DFT results

RPBE-D3//r2SCAN+rVV10 run on HCl adsorbed on GaN(0001), with NH2 on three in four of the top Ga atoms and NH3 on the rest, coverage 0.95 per nm², reacted: split into Cl (unbound) and H (on N), 1 Cl-H bond opened (remark: not checked against measurements; the slab has an unscreened polarization field; other products may be lower) finished: reactive adsorption energy E_ads vs. gas-phase adsorbate (more negative = stronger binding) = -1.09 eV
ωB97M-V//r2SCAN+rVV10 run on SiH3(NiPr2) precursor or reactant on an unpassivated α-Al2O3(0001) surface, coverage 0.73 per nm², reacted: split into SiC6H16N (on Al and O) and H (on Al), 1 Si-H bond opened (remark: not checked against measurements; other products may be lower) finished: reactive adsorption energy E_ads vs. gas-phase adsorbate (more negative = stronger binding) = -2.32 eV
HSE06-D3//r2SCAN+rVV10 run on ClF3 adsorbate on a clean TiO2(101) substrate (anatase phase), coverage 0.86 per nm², reacted: split into F2Cl (on O) and F (on Ti), 1 Cl-F bond opened (remark: not checked against measurements; other products may be lower) finished: reactive adsorption energy E_ads vs. gas-phase adsorbate (more negative = stronger binding) = -1.26 eV
rev-vdW-DF2//r2SCAN+rVV10 run on Hf(NEtMe)4 adsorbed on Si(100)-(2×1), with one OH and one H on each dimer, and every OH on the same side of the row, coverage 0.42 per nm², reacted: HfC12H33N4 (with H from the surface, on O) (remark: not checked against measurements; other products may be lower) finished: reactive adsorption energy E_ads vs. gas-phase adsorbate (more negative = stronger binding) = -2.27 eV
HSE06-D3//r2SCAN+rVV10 run on HCOOH/β-Ga2O3(010) adsorption system, bare surface, coverage 0.73 per nm², reacted: split into CHO2 (on Ga) and H (on O), 1 O-H bond opened (remark: the surface is metastable, as it has a lower form; other products may be lower) finished: reactive adsorption energy E_ads vs. gas-phase adsorbate (more negative = stronger binding) = -3.25 eV
r2SCAN+rVV10 run on O3 on a TiN(111) slab whose next N layer is fully exchanged for O, coverage 1.08 per nm², reacted: split into O (on Ti) and O2 (on Ti), 1 O-O bond opened (remark: not checked against measurements; an idealized termination; other products may be lower) finished: reactive adsorption energy E_ads vs. gas-phase adsorbate (more negative = stronger binding) = -6.03 eV
r2SCAN+rVV10 run on trisilylamine adsorbed on bare monoclinic ZrO2(-111), coverage 0.75 per nm², reacted: split into SiH3 (on O) and Si2NH6 (on Zr), 1 Si-N bond opened (remark: not checked against measurements; other products may be lower) finished: reactive adsorption energy E_ads vs. gas-phase adsorbate (more negative = stronger binding) = -2.47 eV
r2SCAN+rVV10 run on F2/Cu(111), clean surface, coverage 1.14 per nm², reacted: split into 2 × F (on Cu), 1 F-F bond opened (remark: this method missed its lab check) finished: reactive adsorption energy E_ads vs. gas-phase adsorbate (more negative = stronger binding) = -6.37 eV
rev-vdW-DF2 run on RuO4/Mo(110), clean surface, coverage 0.89 per nm², reacted: split into RuO (on Mo) and 3 × O (on Mo), 3 Ru-O bonds opened (remark: the same calculation in r2SCAN+rVV10 missed its lab check; other products may be lower) finished: reactive adsorption energy E_ads vs. gas-phase adsorbate (more negative = stronger binding) = -11.91 eV
vdW-DF2 run on adsorption of HBr on Ta-terminated θ-TaN(0001) (bare), coverage 1.12 per nm², reacted: split into Br (on Ta) and H (on Ta), 1 Br-H bond opened (remark: the same calculation in r2SCAN+rVV10 missed its lab check; the surface is metastable, as it has a lower form; other products may be lower) finished: reactive adsorption energy E_ads vs. gas-phase adsorbate (more negative = stronger binding) = -3.69 eV
r2SCAN+rVV10 run on HfCp2Cl2 adsorbed on bare RuO2(110), coverage 0.85 per nm², reacted: split into HfC10H10Cl (on O and Ru) and Cl (on Ru), 2 Hf-C and 1 Hf-Cl bonds opened (remark: this method missed its lab check; the slab's magnetism is unchecked; the slab's magnetism is probably much exaggerated; other products may be lower) finished: reactive adsorption energy E_ads vs. gas-phase adsorbate (more negative = stronger binding) = -2.84 eV
rev-vdW-DF2//r2SCAN+rVV10 run on SiCl4 bound to hydroxylated bixbyite-phase In2O3(111), areal density of bridging OH 3.4/nm², coverage 0.56 per nm², reacted: split into SiCl3 (on O) and Cl (on In), 1 Si-Cl bond opened (remark: not checked against measurements; other products may be lower) finished: reactive adsorption energy E_ads vs. gas-phase adsorbate (more negative = stronger binding) = -2.39 eV
HSE06-D3//r2SCAN+rVV10 run on SiMe3Cl adsorbed on amorphous InGaZnO4 with 6.9 OH per nm², coverage 0.86 per nm², reacted: split into SiC3H9 (on O) and Cl (on In), 1 Si-Cl bond opened (remark: not checked against measurements; one small patch, and a learned potential made the glass; the surface is metastable, as it has a lower form; other products may be lower) finished: reactive adsorption energy E_ads vs. gas-phase adsorbate (more negative = stronger binding) = -1.92 eV
HSE06-D3//r2SCAN+rVV10 run on W(CO)6/Ge(100) adsorption system, bare p(2×2) substrate with buckled dimers, coverage 0.78 per nm², reacted: split into WC5O5 (on Ge) and CO (on Ge), 1 W-C bond opened (remark: the same calculation in r2SCAN+rVV10 missed its lab check; other products may be lower) finished: reactive adsorption energy E_ads vs. gas-phase adsorbate (more negative = stronger binding) = -1.26 eV
r2SCAN+rVV10 run on HfCp2Me2 adsorbed on bare W(110), coverage 0.88 per nm², reacted: split into HfC10H10 (on W) and 2 × CH3 (on W), 4 Hf-C bonds opened (remark: this method missed its lab check; other products may be lower) finished: reactive adsorption energy E_ads vs. gas-phase adsorbate (more negative = stronger binding) = -3.43 eV
RPBE-D3//r2SCAN+rVV10 run on SiCl4 on the AlN(0001) surface with three F atoms per four top-layer Al, coverage 1.00 per nm², reacted: split into SiCl3 (on F) and Cl (on Al), 1 Si-Cl bond opened (remark: not checked against measurements; the slab has an unscreened polarization field; other products may be lower) finished: reactive adsorption energy E_ads vs. gas-phase adsorbate (more negative = stronger binding) = -1.23 eV